DFT results

Crystal & Symmetry & Theory & Result \\
\hline
Tl$_{2}$AgPbBr$_{6}$ & P2$_{1}$/c & r2SCAN+rVV10 & bulk resistivity times mean free path along the axis where the product is largest 97.5 ×10⁻¹⁶ Ω m² \\
Pd9Ag2Sb & P4/mmm & DFT-r2SCAN & bulk resistivity times mean free path along the axis where the product is largest 19.4 ×10⁻¹⁶ Ω m² \\
La$_{2}$AgGa$_{3}$ & P3m1 & DFT-r2SCAN & bulk resistivity times mean free path along the axis where the product is largest 116 ×10⁻¹⁶ Ω m² \\
La2Co2Cu & Immm & DFT-r2SCAN & bulk resistivity times mean free path along the axis where the product is largest 34.0 ×10⁻¹⁶ Ω m² \\
La$_{2}$Pd$_{6}$Cu & C2/m & DFT-r2SCAN & bulk resistivity times mean free path along the axis where the product is largest 38.2 ×10⁻¹⁶ Ω m² \\
AuInAl & P4/nmm & DFT-r2SCAN & bulk resistivity times mean free path along the axis where the product is largest 13.4 ×10⁻¹⁶ Ω m² \\
Nb$_{3}$VMn$_{8}$ & P1 & DFT-r2SCAN & bulk resistivity times mean free path along the axis where the product is largest 45.8 ×10⁻¹⁶ Ω m² \\
YFeAl$_{4}$ & P2$_{1}$/m & DFT-r2SCAN & bulk resistivity times mean free path along the axis where the product is largest 41.6 ×10⁻¹⁶ Ω m² \\
SrCuZn$_{6}$ & P4/mmm & DFT-r2SCAN & bulk resistivity times mean free path along the axis where the product is largest 14.9 ×10⁻¹⁶ Ω m² \\
Ti2CoIr2AgAl2 & P-4m2 & DFT-r2SCAN & bulk resistivity times mean free path along the axis where the product is largest 15.5 ×10⁻¹⁶ Ω m² \\
Ir6GaAl5 & Cmmm & DFT-r2SCAN & bulk resistivity times mean free path along the axis where the product is largest 23.6 ×10⁻¹⁶ Ω m² \\
Sr$_{3}$Ca$_{2}$Al$_{5}$Sn & P$\bar{6}$m2 & DFT-r2SCAN & bulk resistivity times mean free path along the axis where the product is largest 33.5 ×10⁻¹⁶ Ω m² \\
BaMgPdAl & R3m & DFT-r2SCAN & bulk resistivity times mean free path along the axis where the product is largest 48.0 ×10⁻¹⁶ Ω m² \\
Sc5CuZn4 & P4/mmm & DFT-r2SCAN & bulk resistivity times mean free path along the axis where the product is largest 14.3 ×10⁻¹⁶ Ω m² \\
Mg$_{2}$Ru$_{2}$Ga & P4/mbm & DFT-r2SCAN & bulk resistivity times mean free path along the axis where the product is largest 23.5 ×10⁻¹⁶ Ω m²; current spin polarization -11 % \\
URh6Pb & P4/mmm & DFT-r2SCAN & bulk resistivity times mean free path along the axis where the product is largest 11.0 ×10⁻¹⁶ Ω m² \\
Pt4AuZn10 & R-3m & DFT-r2SCAN & bulk resistivity times mean free path along the axis where the product is largest 18.4 ×10⁻¹⁶ Ω m² \\
CaNiGe$_{2}$Si & I4mm & DFT-r2SCAN & bulk resistivity times mean free path along the axis where the product is largest 17.2 ×10⁻¹⁶ Ω m² \\
LaSc$_{2}$ZrO & P4/mmm & DFT-r2SCAN & bulk resistivity times mean free path along the axis where the product is largest 15.0 ×10⁻¹⁶ Ω m²; current spin polarization -5 % \\
Cr4SnGeN2 & P-6m2 & DFT-r2SCAN & bulk resistivity times mean free path along the axis where the product is largest 118 ×10⁻¹⁶ Ω m² \\
Co$_{4}$Ga$_{3}$Ge & P4/mmm & DFT-r2SCAN & bulk resistivity times mean free path along the axis where the product is largest 30.3 ×10⁻¹⁶ Ω m²; current spin polarization 22 % \\
Hf$_{3}$Rh$_{2}$Au$_{3}$ & P$\bar{6}$2m & DFT-r2SCAN & bulk resistivity times mean free path along the axis where the product is largest 20.2 ×10⁻¹⁶ Ω m² \\
PuTc$_{4}$As$_{2}$ & Cmmm & DFT-r2SCAN & bulk resistivity times mean free path along the axis where the product is largest 194 ×10⁻¹⁶ Ω m² \\
Sc3Hf4TaN8 & R-3m & DFT-r2SCAN & bulk resistivity times mean free path along the axis where the product is largest 12.3 ×10⁻¹⁶ Ω m² \\
ordered Ta$_{0.8125}$Nb$_{0.1875}$ & Amm2 & DFT-r2SCAN & bulk resistivity times mean free path along the axis where the product is largest 4.80 ×10⁻¹⁶ Ω m² \\
Cu$_{5}$ZnGa$_{2}$ & P4/mmm & DFT-r2SCAN & bulk resistivity times mean free path along the axis where the product is largest 8.98 ×10⁻¹⁶ Ω m² \\
Ca$_{2}$AlSn$_{2}$ & C2/m & DFT-r2SCAN & bulk resistivity times mean free path along the axis where the product is largest 54.0 ×10⁻¹⁶ Ω m² \\
NbPdAuZn & P4mm & DFT-r2SCAN & bulk resistivity times mean free path along the axis where the product is largest 18.5 ×10⁻¹⁶ Ω m² \\
V$_{2}$CrRu & P4/mmm & DFT-r2SCAN & bulk resistivity times mean free path along the axis where the product is largest 10.9 ×10⁻¹⁶ Ω m²; current spin polarization 22 % \\
Y$_{5}$Au$_{4}$Ga & P4/mmm & DFT-r2SCAN & bulk resistivity times mean free path along the axis where the product is largest 22.9 ×10⁻¹⁶ Ω m² \\
YbMnGe & Pnma & DFT-r2SCAN & bulk resistivity times mean free path along the axis where the product is largest 89.1 ×10⁻¹⁶ Ω m² \\
Ca$_{2}$YS$_{3}$ & Immm & DFT-r2SCAN & bulk resistivity times mean free path along the axis where the product is largest 24.9 ×10⁻¹⁶ Ω m² \\